[r²SCAN+rVV10] OSG network (SiCOH) of composition Si27C18O45H54 with 1.5 silicon atoms per CH3 group, reaction Si-CH3 + HF → Si-F + CH4 of one molecule with one Si-CH3 bond, at one 1.84 Å bond picked for a low product, with the attacked Si bonded to 3 O and 1 C, and the leaving C to 3 H and 1 Si at angles of 107°, 112° and 113° to the bond, with the molecule beside it, before it reacts (remark: the glass is a bond-switching model): partial charge of the attacked silicon from Bader analysis = 3.16 e, AIM charge on the departing carbon atom = -0.76 e, AIM charge on the fluorine atom from the reactant molecule = -0.80 e, Bader effective charge of the H atom that undergoes transfer = 0.76 e
[r²SCAN+rVV10] hydrogenated amorphous silicon carbon nitride (SiCN:H) with 39 at.% H (model composition Si36N22C28H54), reaction Si-H + H2O → Si-OH + H2 of one molecule with one Si-H bond, at one 1.49 Å bond picked as typical, with the attacked Si bonded to 1 H and 3 C, and the leaving H to 1 Si, before the molecule comes (remark: the glass is a bond-switching model): partial charge of the attacked silicon from Bader analysis = 2.74 e, AIM charge on the departing hydrogen atom = -0.67 e